Calculated properties

Crystal	Case	Functional	Remark	Em into a neighbouring V_Ti [eV]
Bi atom occupying an Ti site in amorphous Ti₄₇N₃₃O₂₀	mean value over the sites sampled	PBEsol on r2SCAN geometries	not checked against measurements; a learned potential made the glass; other atoms move most in some hops; some hops don't start from their lowest state; only 2 sites gave a value; sites were chosen for an easy hop of the host's atom	0.28